formula; system; functional; remark; result
Si3H8* ⟶ SiH3SiH2SiH2* + H* on a 8.9 nm⁻² Cl-precovered, Si-terminated IrSi(011) surface (b < a < c); lateral cell area: 1.57 nm²; r2SCAN+rVV10//rev-vdW-DF2; "the same calculation in rev-vdW-DF2 missed its lab check on clean surfaces' barriers; the saddle has no imaginary mode on a rigid slab; any barrier to entering the layer is left out; DFT didn't follow the whole path"; energy of the transition state relative to the gas-phase reactant -0.08 eV
cubic SrTiO3 (Pm-3m) containing 6.2×10²⁰ cm⁻³ substitutional Zr on Ti sites (3.7% site fraction); periodic dopants in the neutral charge state, lattice vectors of the r2SCAN-relaxed undoped host; r2SCAN meta-GGA; "not checked against measurements; forms that distort the whole host were lower"; "mean linear lattice strain if the cell were freed 0.235 %; linear lattice strain per dopant density 3.79 Å³; calculated change in the band gap from the dopants' lattice strain alone -0.016 eV"
fluorinated bixbyite Y2O3(111) with a bridging fluorine density of 3.1 × 10¹⁴ cm⁻²; "O atom (in ClMoO2; bonded to Mo, and to Y of the surface) of reacted MoO2Cl2 (split into ClMoO2 (on O and Y) and Cl (on Y)), coverage = 0.52/nm2"; r2SCAN ΔSCF on r2SCAN+rVV10 geometries; "not checked against measurements; other products may be lower"; initial-state part of the O 1s shift (relative to O bonded to Mo in gaseous MoO2Cl2) -0.86 eV
amorphous In-Ga-Zn-O (In:Ga:Zn = 2:1:3); "O atom (bonded to 1 Ga and 3 Zn; 3.28 Å from the defect) at an O vacancy (charge 0; the missing O was bonded to 3 In; nearest metals In at 1.9 Å, In at 2.0 Å, In at 2.6 Å, Ga at 2.7 Å and Ga at 3.2 Å)"; HSE06 on r2SCAN geometries; "such values missed their lab check; a learned potential made the glass; the sign means little, as η is near 1"; quadrupole coupling C_Q of ¹⁷O 1.43 MHz